GGA-PBEsol gives Mg5HfAl2B4 (P-6m2) a formation energy from the elements of -0.21 eV atom⁻¹.
r²SCAN predicts that K2Ta2O5 (P4/mmm) has a formation energy from the elements of -2.59 eV atom⁻¹.
r²SCAN predicts that MoNi5Al6 (P4/mmm) has a formation energy from the elements of -0.58 eV atom⁻¹.
rev-vdW-DF2 predicts that NH3F (R-3m) has a formation energy from the elements of -0.85 eV atom⁻¹.
r²SCAN+rVV10 predicts that Pt3Bi2 (R-3m) has a formation energy from the elements of -0.18 eV atom⁻¹.
GGA-PBEsol predicts that AlTh3Br3 (Pm-3m) has a formation energy from the elements of -0.74 eV atom⁻¹.
r²SCAN+rVV10 gives RhBi2 (C2/m) a formation energy from the elements of -0.17 eV atom⁻¹.
r²SCAN+rVV10 gives HgPt3S4 (P21/c) a formation energy from the elements of -0.43 eV atom⁻¹.
r²SCAN predicts that Li2Sr2Hg (I4/mmm) has a formation energy from the elements of -0.24 eV atom⁻¹.
r²SCAN+rVV10 gives PdSeS (P-3m1) a formation energy from the elements of -0.27 eV atom⁻¹.
r²SCAN+rVV10 predicts that perite PbBiO2Cl has a formation energy from the elements of -1.49 eV atom⁻¹.
GGA-PBEsol predicts that AcRh2 (Fd-3m) has a formation energy from the elements of -0.55 eV atom⁻¹.